First-principles data

formula	space group	case	method	κph ∥ c (300 K, BTE, r2SCAN) [W/m-K]
Al2GeN4Zn	#31	temperature: 300	r2SCAN	75.27
CuBeGaSe3	I-42d	temperature: 300	r2SCAN	7.31